- Fe2TeSe (space group R-3m, #166), (11-20) face, d_slab = 7.3 Å: DFT-PBEsol (remark: doubtful) specific surface energy 0.85 J/m^2
- Fe3NiB2 (space group Fmm2, #42), (1 1 0) face, d_slab = 3.6 Å: DFT-PBEsol D(E) averaged from about 0.2 eV below to about 0.2 eV above E_F 0.716 states/eV per atom, spin polarization near the Fermi level -35.56 %, largest on-site spin moment 2.456 μ_B
- CuSnS2 (space group P4mm, #99), sheet, 5L: rev-vdW-DF2 D(E) averaged from about 0.2 eV below to about 0.2 eV above E_F 0.325 states/eV per atom
- In2AsSb (space group P-4m2), Sn substituting for As, 1 in 8: PET-OMat-S (machine-learned potential) substitution energy E_sub 0.85 eV
- RuGe (space group Pm-3m, #221), neutral O_i, 32-atom host supercell: DFT-r2SCAN largest host-atom relaxation distance 0.361 Å
- Mg2ZnO3 (space group Immm, #71), +1.5% biaxial strain in the (001) plane ({110} of the parent cubic lattice): DFT-PBEsol unit-cell edge length a 3.041 Å, unit cell dimension b 4.292 Å, c lattice constant 8.895 Å
- PbCdTe2, neutral Te_Cd in a sheet, 36-atom host supercell: DFT-r2SCAN (remark: doubtful: the moment doesn't fit the electron count, so bands are partly filled on this k-mesh) total magnetization of the cell 1 μ_B, largest on-site spin moment 0.142 μ_B
- LiZnSb (space group P63mc), (11-20) surface, 6.5 Å film: HSE06@PBE calculated bandgap energy 0.75 eV
- In3GaSe4 (space group P3m1, #156), neutral V_In (site 1 of 3), relative to the pure elements, supercell of 32 atoms: r²SCAN+D3(BJ) (remark: doubtful: it includes the strain energy of another functional's geometry) E_form 3.01 eV
- Sr2CaHg3 (space group P-3m1, #164): DFT (LDA) D(E) averaged from about 0.4 eV below to about 0.4 eV above E_F 0.641 states/eV per atom
- Si5C3Ge2 (space group Cm, #8), Ga_Si (site 5 of 5), 10% Ga substitution: DFT-r2SCAN D(E) averaged from about 0.4 eV below to about 0.4 eV above E_F 0.107 states/eV per atom
- InGaNSb (space group R3m, #160), (11-20) face, d_slab = 5.8 Å: DFT-PBEsol (remark: doubtful) work function Φ 4.68 eV